DFT results

[PBE+D3(BJ)] SnSSe (P3m1), Cl substituting for S (site 2 of 3), 1 in 12: substitution energy E_sub = -0.42 eV
[DFT-PBEsol] orthorhombic Al5As6Ga (Pmm2), Sn atom occupying an As lattice site (site 2 of 4), site fraction 1/12: substitution energy E_sub = 1.90 eV